Mn3CoAl4 intermetallic in P4/mmm
functional: MACE-MPA-0 (machine-learned potential)
lowest optical phonon at the zone centre (negative if imaginary): 108.9 cm⁻¹

gallium arsenate (GaAsO4) in P2_1/c
functional: SevenNet-l3i5 (machine-learned potential)
lowest optical phonon at the zone centre (negative if imaginary): 130.6 cm⁻¹

ZnZrO3 in R3c
functional: PET-OMat-S (machine-learned potential)
lowest optical phonon at the zone centre (negative if imaginary): 57.51 cm⁻¹

HZO (HfZrO4) in P-4m2
functional: DFT-PBEsol
lowest optical phonon at the zone centre (negative if imaginary): 98.33 cm⁻¹
mean electronic relative permittivity: 5.365
long-wavelength refractive index (mean over directions): 2.316
birefringence (extraordinary less ordinary index): -0.115

HfWN in P4/nmm
functional: DFT-HSE06
lowest optical phonon at the zone centre (negative if imaginary): 111.8 cm⁻¹

tantalum molybdenum carbide (Ta3MoC4) in R-3m
functional: DFT-PBEsol
lowest optical phonon at the zone centre (negative if imaginary): 86.44 cm⁻¹

Pd2AuCuSn4 in P-3m1
functional: DFT-HSE06
lowest optical phonon at the zone centre (negative if imaginary): 59.08 cm⁻¹

CdHg3STe3 in Pmm2
functional: PET-OMAD-S (machine-learned potential)
lowest optical phonon at the zone centre (negative if imaginary): 11.22 cm⁻¹

zirconium niobium aluminum carbide (ZrNb2AlC2) in P6_3/mmc
functional: PET-OMAD-S (machine-learned potential)
lowest optical phonon at the zone centre (negative if imaginary): 63.05 cm⁻¹

Ag3Cu3Sn2 intermetallic in Pmmm
functional: DFT-r2SCAN
lowest optical phonon at the zone centre (negative if imaginary): 56.07 cm⁻¹

yttrium iridium phosphide (YIrP) in P-6m2
functional: PET-OMat-S (machine-learned potential)
lowest optical phonon at the zone centre (negative if imaginary): 103.2 cm⁻¹

tantalum chromium germanide (Ta3Cr3Ge2) in R32
functional: PET-OMat-S (machine-learned potential)
lowest optical phonon at the zone centre (negative if imaginary): 110.2 cm⁻¹